{"formula": "RuRh₂CoAl₄ intermetallic", "sg": "#99", "case": "-2.25% equibiaxial strain in (001)", "xc": "MACE-MPA-0 (machine-learned potential)", "cell volume per atom [Å^3/atom]": 13}
{"formula": "GeTeO4", "sg": "Cmmm", "case": "at 5 GPa", "xc": "DFT-PBEsol", "cell volume per atom [Å^3/atom]": 12}